We ran r²SCAN+rVV10 on one C atom on free-standing monolayer 1H-WSe2 with two Se vacancies, one in each face and as close as they can be (in the landing configuration) and found that its distance from the midplane of the sheet is 0.62 Å, its net Bader charge of carbon is -1.31 e, its C magnetic moment integrated in the PAW sphere is 0.00 μB, its d_min(guest C–sheet W) is 1.97 Å, its maximum displacement of the membrane atoms is 0.26 Å and its net magnetic moment is 0.00 μB.
We ran r²SCAN+rVV10 on one Nb atom on free-standing monolayer 1H-MoS2 with Nb in place of one Mo (at the saddle point for penetration through the sheet) and found that its distance from the sheet's mid-plane is 0.71 Å, its net Bader charge of Nb is 1.44 e, its Hirshfeld moment on Nb is 0.00 μB, its total spin magnetic moment is 0.0 μB, its shortest Nb-S distance is 2.26 Å and its shortest Nb-Mo distance is 2.48 Å.
We ran r²SCAN+rVV10 on Pb adatom on free-standing 1H-MoS2 monolayer with a θ = 21.8° 5-7 tilt GB featuring Mo-Mo bonds (at the saddle point for penetration through the sheet) and found that its distance from the sheet's mid-plane is 0.00 Å, its net Bader charge of Pb is 0.49 e, its shortest Pb-Mo distance is 2.53 Å, its shortest Pb-S distance is 2.60 Å and its energy cost of deforming the sheet is 3.19 eV.
When a single B atom on a pristine freestanding 1H-WSe2 monolayer (at the transition state for permeation) is calculated with r²SCAN+rVV10 (remark: bonds of the sheet break open; the top is no saddle, but the path's highest minimum), the distance from the midplane of the sheet is 1.88 Å, the net Bader charge of boron is 0.53 e, the B magnetic moment integrated in the PAW sphere is 0.01 μB, the d_min(guest B–sheet Se) is 1.96 Å, the d_min(guest B–sheet W) is 2.12 Å and the maximum displacement of the membrane atoms is 0.40 Å.
We ran r²SCAN+rVV10 on one Ga atom on substrate-free monolayer 1H-MoTe2 with one vacant Mo site (at the preferred binding site) and found that its distance from the sheet's mid-plane is 0.34 Å, its net Bader charge of Ga is 0.67 e and its shortest Ga-Te distance is 2.66 Å.
We ran r²SCAN+rVV10 on one Ag atom on free-standing pristine monolayer 1H-WSe2, at 4% biaxial tension (at the transition state for passing through) and found that its distance from the sheet's mid-plane is 2.32 Å, its net Bader charge of Ag is 0.28 e, its Hirshfeld moment on Ag is 0.00 μB, its total spin magnetic moment is 1 μB, its shortest Ag-Se distance is 2.44 Å and its shortest Ag-W distance is 2.79 Å.
We ran r²SCAN+rVV10 on one Sc atom on defect-free freestanding single-layer GaSe (in its adsorbed configuration) (remark: this method missed its lab check) and found that its distance from the sheet's mid-plane is 3.25 Å.
When one Hf atom on free-standing monolayer 1H-MoSe2 with two neighbouring empty Se columns (at the transition state for passing through) is calculated with r²SCAN+rVV10, the distance from the sheet's mid-plane is 1.73 Å, the net Bader charge of Hf is 1.27 e, the Hirshfeld moment on Hf is 0.02 μB, the total spin magnetic moment is 0.0 μB, the shortest Hf-Mo distance is 2.60 Å and the shortest Hf-Se distance is 2.69 Å.